PBE+D3(BJ) run on monoclinic Hf₂PS₂Cl (Pm), 2D sheet, 2 layers thick finished: energy of cleavage = 0.41 J/m2
r2SCAN run on monoclinic ordered In₀.₇₅Al₀.₂₅N (Pm), Ge atom occupying an Al lattice site, 1 out of 4 finished: length of lattice vector a = 5.584 angstrom, unit cell dimension b = 3.418 angstrom, unit-cell parameter c = 5.992 angstrom, mean dopant-site bond length (CN = 4) = 1.924 angstrom, relative change in mean atomic volume = 1.020 %
PBEsol run on B-Ta₂O₅(001) (C2/c), 10.7 Å thick film finished: EA = 5.61 eV; vs measured: Ta2O5 (phase not stated): electron affinity 3.3 eV
PBEsol run on monoclinic Hf₆Al₂CN (C2/m) finished: density of states within about 0.4 eV of the Fermi energy = 0.531 states/eV per atom, polycrystalline shear modulus in the Voigt-Reuss-Hill approximation = 103.6 GPa, Young's modulus E in the Hill approximation = 254.2 GPa, maximum phonon frequency at Γ (simulation cell) = 614.1 1/cm, energy relative to the composition-weighted average of Hf₃AlN and Hf₃AlC in their Cmcm forms = -0.953 meV atom⁻¹, Poisson's ratio (Voigt–Reuss–Hill average) = 0.227
PBE run on trigonal ordered Mg₀.₅Zn₀.₅O (P3m1), Cu atom occupying a Zn lattice site (site 3 of 4), 1 out of 12 finished: net spin magnetic moment per cell = 1 Bohr magnetons, largest atomic spin magnetic moment = 0.561 Bohr magnetons
vdW-DF-cx run on orthorhombic HfW₂GeO₈ (Immm) finished: mean atomic volume = 11.1 Å^3/atom
SCAN run on Na2TeO3 (P-3) finished: direction-averaged hole mass mh (harmonic mean) = 2.733 m₀
LDA run on cubic SrSi₂(001), 8.1 Å thick film (remark: doubtful: it includes the strain energy of another functional's geometry) finished: surface energy γ = 1.03 J/m2
B3LYP run on WMoS4 (P-6m2), neutral Mo vacancy, 24-atom cell (remark: doubtful: the moment doesn't fit the electron count, so bands are partly filled on this k-mesh) finished: net spin magnetic moment per cell = 1.5 Bohr magnetons, largest atomic spin magnetic moment = 0.179 Bohr magnetons
PBE run on rhombohedral ordered GaP₀.₆As₀.₄(112̄0) (R3m), 7.9 Å thick film finished: EA = 4.00 eV
RPBE run on TiVO4 (Cmmm) finished: density of states within about 0.2 eV of the Fermi energy = 0.466 states/eV per atom, spin polarisation in the vicinity of the Fermi level = 99.90 %, largest atomic spin magnetic moment = 0.927 Bohr magnetons
PW91 run on monoclinic ordered Co₂Hf₀.₅Zr₀.₅Si₂(010) (C2/m), 7.5 Å thick film finished: density of states within about 0.2 eV of the Fermi energy = 1.052 states/eV per atom
r²SCAN+rVV10 run on Bi2BrI5 (Cm), sheet, 4 layers finished: computed energy band gap = 2.47 eV
PBE run on rhombohedral ordered AlAs₀.₅Sb₀.₅ (R3m), neutral missing As atom, 28 atoms/cell (remark: doubtful: the moment doesn't fit the electron count, so bands are partly filled on this k-mesh) finished: net spin magnetic moment per cell = 0.528 Bohr magnetons, largest atomic spin magnetic moment = 0.031 Bohr magnetons
MACE-MPA-0 (machine-learned potential) run on Sr2HfTiO6 (I4/m) (remark: without LO-TO splitting) finished: highest phonon wavenumber at q = 0 (without LO–TO splitting) = 795 1/cm
HSE06@PBE run on HfGeO4 (Cmmm), (100) surface, 13.1 Å film finished: EA = 6.54 eV
HSE06@PBE run on MgCdS2 (P3m1), (11-20) surface, 6.0 Å film finished: valence band maximum below the vacuum level = 6.85 eV
PBE+D3(BJ) run on monoclinic ordered Hf₀.₇₅Zr₀.₂₅Se₂ (P2/m) finished: mean spacing of neighbouring layers = 6.067 angstrom
PET-OMat-S (machine-learned potential) run on hexagonal ordered Al₀.₇₅In₀.₂₅N (P6₃mc) finished: mean atomic volume = 11.8 Å^3/atom
PBE run on rock-salt TiN, neutral native N interstitial, 32 atoms/cell finished: maximum host-atom displacement = 0.647 angstrom
PBE run on tetragonal LuBiV₂O₈ (I4̄) (remark: doubtful: it includes the strain energy of another functional's geometry) finished: E_f = -2.38 eV per atom
LDA run on tetragonal CuAlCr₄S₈ (I4̄m2), Br atom occupying a S lattice site (next to 3 Cr and 1 Cu), 1 out of 16 (remark: doubtful: the moment doesn't fit the electron count, so bands are partly filled on this k-mesh) finished: net spin magnetic moment per cell = 23.56 Bohr magnetons, largest atomic spin magnetic moment = 2.834 Bohr magnetons
LDA run on hexagonal BN (P6̄m2), 2D sheet, 4 layers thick (remark: doubtful) finished: CBM effective mass = 0.51 m₀
HSE06@PBE run on beta-GaAlO₃(110), 11.6 Å thick film finished: valence band maximum below the vacuum level = 7.24 eV
r²SCAN+D3(BJ) run on w-AlN finished: incompressibility = 214 GPa; vs measured: bulk modulus 210 GPa (wurtzite, derived from measured elastic constants)
PBE run on cubic BaCl₂(110), 15.5 Å thick film finished: surface energy γ = 0.25 J/m2
PET-OMAD-S (machine-learned potential) run on Zr4CN3 (Cmmm) finished: E_f = -1.75 eV per atom
r2SCAN run on monoclinic Hf₃Ta₅C₅ (Cm) (remark: doubtful: it includes the strain energy of another functional's geometry) finished: energy relative to the composition-weighted average of Hf₈C₅ and Ta₈C₅ in their R3̄m forms = -16.08 meV atom⁻¹
r²SCAN+rVV10 run on monoclinic NbSnS₂Se₂ (Cm), 2D sheet, 1-layer-thick film (remark: doubtful) finished: E_vac − EF = 5.43 eV
r²SCAN+D3(BJ) run on TeSe (C2) finished: polycrystalline shear modulus in the Voigt-Reuss-Hill approximation = 12.90 GPa, Young's modulus E in the Hill approximation = 32.33 GPa, ΔE_mix vs. P3121 Te and P3121 Se = -21.74 meV atom⁻¹, Poisson's ratio (Voigt–Reuss–Hill average) = 0.253, vL (polycrystal) = 2.631 km s⁻¹, transverse sound velocity vt of the polycrystalline aggregate = 1.513 km s⁻¹
PBEsol run on tetragonal PtNiSi₂(110) (P4mm), 4.6 Å thick film finished: density of states within about 0.2 eV of the Fermi energy = 0.239 states/eV per atom
PBE run on B2 NiMn (Pm-3m), (110) surface, 10.3 Å film finished: surface energy γ = 1.74 J/m2